Simulation summary

Calculations on a Si dangling bond (Si_3≡Si•) with added O near the Si2N2O/Si(001) interface (depth in Si = 1.0 Å, relative to interface 2) with HSE06 (remark: one site in one model; the site was built around H, so may be tight; a lower structure may be missing; the passivant also bonds to other atoms; not checked against measurements) yield an oxygen binding energy (positive when bound, relative to the free atom) for a charge-conserving reaction at q = -1 of 6.71 eV, an oxygen binding energy referenced to the free atom for a Fermi level at the silicon valence band edge (positive when bound) of 5.79 eV, an E_b vs. free O atom (E_F at Si midgap, positive if bound) of 6.35 eV and a binding energy E_b with respect to a free O atom (E_F at the Si CBM, E_b > 0 if bound) of 6.71 eV.
Calculations on a Ga dangling bond with three N back-bonds plus an added O atom near the interface between Al2SiO5 and GaN(0001) (Ga-face GaN(0001)/Al2SiO5, interface no. 1, 0.8 Å on the GaN side) with HISS (remark: one site in one model; the site was built around H, so may be tight; a lower structure may be missing; the passivant also bonds to other atoms; not checked against measurements) yield an oxygen binding energy (positive when bound, relative to the free atom) for a charge-conserving reaction at q = +1 of 1.86 eV and an energy cost of removing the bound O as a free atom with the Fermi energy at the valence band edge E_v of GaN of 1.86 eV.
Calculations on a vacant N site with O introduced at the defect near the boundary between Si3N4 and (001)-oriented Si (2.1 Å deep in a-Si3N4, measured from interface 1) with HISS (remark: one site in one model; a lower state of another sort isn't counted; not checked against measurements) yield an oxygen binding energy (positive when bound, relative to the free atom) for a charge-conserving reaction at q = +1 of 8.88 eV, an oxygen binding energy referenced to the free atom for a Fermi level at the silicon valence band edge (positive when bound) of 8.88 eV and an E_b vs. free O atom (E_F at Si midgap, positive if bound) of 8.88 eV.
With HSE06, we obtain for an O-decorated N vacancy near the SiO2/Si3N4 interface (1.8 Å deep in a-Si3N4, measured from interface 1) (remark: one site in one model; not checked against measurements) an oxygen binding energy (positive when bound, relative to the free atom) for a charge-conserving reaction at q = -1 of 7.53 eV and an E_bind of O (isolated-atom reference, positive = stable against loss of the atom), E_F at the amorphous Si3N4 CBM of 7.53 eV.
With r2SCAN, we obtain for a regular As-As bond with added O near the interface of Al2O3 on As-terminated In0.5Ga0.5As(001) (1.2 Å beneath the top (001) surface of In0.5Ga0.5As, As-terminated, in contact with Al2O3, interface 1) (remark: one site in one model; the passivant doesn't stay bonded at the defect; the defect moves or rebonds away from this site; not checked against measurements) an energy cost of removing the bound O as a free atom with the Fermi energy at the valence band edge E_v of In0.5Ga0.5As of 5.38 eV, an energy released on binding a free O atom with the Fermi level in the middle of the In0.5Ga0.5As band gap of 5.57 eV and an oxygen binding energy referenced to the isolated atom in the n-type limit (Fermi energy at the CBM of In0.5Ga0.5As, positive if favorable) of 5.77 eV.